Simulation summary

| formula | space group | theory | result |
|---|---|---|---|
| orthorhombic Rb2BaCdSb2 | Pmc21, orthorhombic | r2SCAN+rVV10 | electron effective mass along a 0.11 m_e; effective mass of electrons along the crystallographic c axis 0.18 m_e; electron effective mass along b 0.24 m_e |
| triclinic Li3FeRhO5 | P-1, triclinic | r2SCAN+U | me* at 7° from a 11 m_e; electron effective mass at 20° from [111] 19 m_e |